Q: What does isotropic Eliashberg theory in r²SCAN give for cubic La7Te8 in Fm-3m, no. 225?
A: The r2SCAN superconducting transition temperature from isotropic Eliashberg theory is 0.0 K.

Task: estimate the r2SCAN result for orthorhombic GdTaO3 in Amm2, no. 38.
Answer: modulus of rigidity (G) 68 GPa and Young's modulus (Y) 181 GPa

Task: estimate the r²SCAN+rVV10 result for tetragonal MgHg2ZnTe4 in I-42m, no. 121.
Answer: modulus of rigidity (G) 15 GPa and Young's modulus (Y) 41 GPa

Q: What does r²SCAN+rVV10 give for Na2TiSe3 in C2/m?
A: The E_f is -1.36 eV atom⁻¹.

Q: What does optB86b-vdW give for monoclinic Ge2SeS in P21/m, no. 11?
A: The E_f is -0.27 eV atom⁻¹.

Q: What does r2SCAN give for Ti3NbMo2C6 in C2/m?
A: The E_f is -0.62 eV atom⁻¹.

Q: What does r2SCAN give for orthorhombic LaOs2B2 in Fddd, no. 70?
A: The bulk modulus K is 198 GPa.

Task: estimate the r²SCAN+rVV10 result for trigonal iridium ditelluride.
Answer: E_f -0.30 eV atom⁻¹

Task: estimate the r2SCAN result for an orthorhombic HfTaZnGa4Ge(0 0 1) slab in Pmm2, no. 25.
Answer: E_surf 1.41 J m⁻²

Q: What does r2SCAN give for a triclinic K2Ba7(O2)8(1 -1 0) slab in P-1, no. 2?
A: The E_surf is 0.42 J m⁻².

Task: estimate the HSE06 result for tetragonal GaBF4 in I-42m, no. 121.
Answer: minimum direct CB1–CB2 splitting near the CBM (HSE06, up to 5 eV) 1.24 eV

Q: What does r2SCAN give for orthorhombic SrYbHf2O6 in Pmn21, no. 31?
A: The calculated density is 8.99 g cm⁻³, the formation energy with respect to competing phases is 11 meV per atom and the cohesive energy is 6.98 eV atom⁻¹.

Task: estimate the HSEsol result for orthorhombic CdAlSiAs3 in C2221, no. 20.
Answer: calculated band gap 1.82 eV

Task: estimate the r2SCAN result for La3Sc2Ga3O12 garnet (temperature: 300).
Answer: c-axis κ_lat at 300 K from first-principles Boltzmann transport (r²SCAN) 6.80 W m⁻¹ K⁻¹

Q: What does r²SCAN+rVV10 with independent particles and HSE06's gap, at long wavelengths give for Li2ScZrSb8O15N in C2 (gap: HSE06, wavelength: 589, thickness: 500)?
A: The independent-particle refractive index in the long-wavelength limit is 2.13 and the zero-frequency birefringence at the independent-particle level is 0.051.

Task: estimate the DD-r²SCANH with spin-orbit coupling result for rhombohedral K3SbSeS3 in R3c, no. 161.
Answer: smallest vertical gap relative to the band gap E_g, both from DD-r2SCANH 0.00 eV